Calculated properties

Compound & Functional & Remark & Thermochemical threshold energy at 0 K [eV] \\
\hline
dissociative ionization of gaseous W(PF3)3 to W(PF3)2⁺ + PF3 + 2e⁻ by electron impact & B2GP-PLYP-D3(BJ)//ωB97X-D3(BJ) & not checked against measurements; a ground state's spin is unsure & 10.43 \\
gas-phase dissociative electron attachment e⁻ + Al(CH2tBu)Cl2 → AlCl2⁻ + CH2tBu & r2SCAN-D4//ωB97X-D3(BJ) & not checked against measurements & 1.05 \\
gas-phase dissociative electron attachment e⁻ + InMe(nPr) → In(nPr)⁻ + CH3 & r2SCAN-D4//ωB97X-D3(BJ) & not checked against measurements & 0.77 \\
the gas-phase dissociative ionization e⁻ + Zr(OEt)4 → Zr(OEt)3⁺ + OEt + 2 e⁻ & ωB97M-V//ωB97X-D3(BJ) & not checked against measurements; a structure keeps a stray imaginary mode & 10.55 \\
electron-attachment-induced cleavage of vapor-phase WCl2Br into neutral WCl2 and the atomic bromine anion & ωB97M-V//ωB97X-D3(BJ) & not checked against measurements; a ground state's spin is unsure & 0.51 \\
the gas-phase dissociative electron attachment e⁻ + BHEt2 → BHEt + C2H5⁻ & B2GP-PLYP-D3(BJ)//ωB97X-D3(BJ) & not checked against measurements & 4.52 \\
the gas-phase dissociative ionization e⁻ + ZrF4 → ZrF3⁺ + F + 2 e⁻ & r2SCAN-D4//ωB97X-D3(BJ) & not checked against measurements & 14.56 \\
electron-attachment-induced cleavage of vapor-phase RuHCl into neutral RuH and the atomic chlorine anion & B2GP-PLYP-D3(BJ)//ωB97X-D3(BJ) & not checked against measurements; a ground state's spin is unsure & -0.07 \\